melt-quenched amorphous InGaZnO4 (quench rate 3 K/ps), hydroxyl's O at interstitial H (charge +1); r2SCAN ΔSCF (remark: a learned potential made the glass; without the cell's charged background, about 0.2 eV higher per unit of positive charge; some sites include a lasting rearrangement of the glass); O 1s BE shift vs. the defect-free film's O mean (average of 26 sites): 1.27 eV; O 1s binding energy minus its mean over O atoms in the defect-free film, lowest of 26 sites: 0.74 eV; shift in O 1s core-electron binding energy (ΔCEBE) from the O average of the film without defects, maximum of 26 sites: 1.81 eV; site-averaged oxygen 1s core-electron binding energy shift (ΔCEBE) for the 4 sites bonded to 2 indium and 1 zinc atoms, relative to the oxygen mean in the defect-free film: 1.52 eV; site-averaged oxygen 1s core-electron binding energy shift (ΔCEBE) for the 3 sites bonded to 1 indium and 1 gallium atoms, relative to the oxygen mean in the defect-free film: 1.17 eV; avg. ΔBE(O 1s) (3 sites bonded to 1 In + 1 Ga + 1 Zn, vs. mean O BE of the defect-free film): 1.15 eV